[r2SCAN] Tl2PbO4 (Fd-3m): mean Bader charge (Tl) = 1.56 e, mean Bader charge (Pb) = 1.38 e, mean Bader charge (O) = -1.12 e
[r2SCAN+U] Ag3NiF7 (C2/m): mean Bader charge (Ag) = 1.10 e, mean Bader charge (Ni) = 1.53 e, mean Bader charge (F) = -0.69 e
[r2SCAN] LaPd4P2 (P4_2/mnm): mean Bader charge (La) = 1.64 e, mean Bader charge (Pd) = -0.17 e, mean Bader charge (P) = -0.49 e
[r2SCAN] Fe2IrSi (F-43m): mean Bader charge (Fe) = 0.40 e, mean Bader charge (Ir) = -1.48 e, mean Bader charge (Si) = 0.68 e
[r2SCAN+rVV10] LiTl2SbS4 (I-4): mean Bader charge (Li) = 0.89 e, mean Bader charge (Tl) = 0.64 e, mean Bader charge (Sb) = 1.64 e, mean Bader charge (S) = -0.95 e
[r2SCAN] YAgAs2 (I4/mmm): mean Bader charge (Y) = 1.79 e, mean Bader charge (Ag) = 0.02 e, mean Bader charge (As) = -0.90 e
[r2SCAN] Mn3NiRh4 (Pmmm): mean Bader charge (Mn) = 0.78 e, mean Bader charge (Ni) = 0.06 e, mean Bader charge (Rh) = -0.60 e
[r2SCAN+rVV10] C16H15NOS (Cc): mean Bader charge (C) = 0.09 e, mean Bader charge (H) = 0.05 e, mean Bader charge (O) = -1.25 e, mean Bader charge (N) = -1.26 e, mean Bader charge (S) = 0.26 e
[r2SCAN] ScZr2Ga2 (P4/mbm): mean Bader charge (Sc) = 1.35 e, mean Bader charge (Zr) = 1.04 e, mean Bader charge (Ga) = -1.71 e
[r2SCAN+rVV10] InTaI6 (C2/m): mean Bader charge (In) = 0.77 e, mean Bader charge (Ta) = 1.82 e, mean Bader charge (I) = -0.43 e
[r2SCAN+rVV10] CsTlIn2Br8 (I-4): mean Bader charge (Cs) = 0.85 e, mean Bader charge (Tl) = 0.75 e, mean Bader charge (In) = 1.48 e, mean Bader charge (Br) = -0.57 e
[r2SCAN] Mg2AgIn3 (Pmm2): mean Bader charge (Mg) = 1.46 e, mean Bader charge (Ag) = -1.03 e, mean Bader charge (In) = -0.63 e
[r2SCAN+rVV10] Ba2GaGeN (P2_1/m): mean Bader charge (Ba) = 1.31 e, mean Bader charge (Ga) = 0.32 e, mean Bader charge (Ge) = -1.24 e, mean Bader charge (N) = -1.71 e
[r2SCAN] YNiAl6 (P4/mmm): mean Bader charge (Y) = 1.57 e, mean Bader charge (Ni) = -3.52 e
[r2SCAN+U] Na2CuP4O12 (C2/c): mean Bader charge (Na) = 0.91 e, mean Bader charge (Cu) = 1.36 e, mean Bader charge (P) = 3.88 e, mean Bader charge (O) = -1.56 e
[r2SCAN+U] Ba2Fe(BO3)2 (P-1): mean Bader charge (Ba) = 1.61 e, mean Bader charge (Fe) = 1.51 e, mean Bader charge (B) = 2.39 e, mean Bader charge (O) = -1.58 e